Computed values

When trigonal GaInAg$_{2}$Se$_{4}$ [P$\bar{3}$m1] is calculated with DFT-PBEsol, the mean density of states in a window of roughly ±0.2 eV centred on E$_{F}$ is 0.088 states/eV per atom.
We ran HSE12s on orthorhombic NiCo$_{3}$Mn$_{4}$ [Amm2] (lattice parameters set to Ti$_{4}$Co$_{3}$Ni values) and found that its mean density of states in a window of roughly ±0.2 eV centred on E$_{F}$ is 0.346 states/eV per atom, its near-E$_{F}$ spin polarization is -37.27 % and its maximum spin magnetic moment on a single atom is 4.138 μ_B.
We ran rev-vdW-DF2 on rhombohedral Zr$_{3}$Se$_{5}$Te [R3] and found that its mean density of states in a window of roughly ±0.2 eV centred on E$_{F}$ is 0.089 states/eV per atom.
We ran DFT (LDA) on Bi3O [P63/mcm] (remark: doubtful) and found that its mean density of states in a window of roughly ±0.2 eV centred on E$_{F}$ is 0.302 states/eV per atom.
When tetragonal Sn$_{3}$Ag$_{4}$Ba$_{2}$P [P$\bar{4}$m2] is calculated with DFT-PBEsol, the mean density of states in a window of roughly ±0.2 eV centred on E$_{F}$ is 0.426 states/eV per atom.
When Ru2CuAl6 [C2/m] (at 10 GPa) is calculated with DFT-r2SCAN, the mean density of states in a window of roughly ±0.2 eV centred on E$_{F}$ is 0.178 states/eV per atom.
We ran DFT-PBEsol on Ni2CoSi [F-43m] and found that its mean density of states in a window of roughly ±0.2 eV centred on E$_{F}$ is 1.085 states/eV per atom, its ⟨v$_{F}$⟩ is 1.877 10⁵ m/s, its C$_{11}$ is 236.1 GPa, its C$_{12}$ is 251.1 GPa and its C$_{44}$ is 130.7 GPa.
When tetragonal W$_{3}$Si$_{2}$ [P4/mbm] (-1% (001) biaxial strain) is calculated with optB86b-vdW (remark: doubtful), the mean density of states in a window of roughly ±0.2 eV centred on E$_{F}$ is 0.501 states/eV per atom.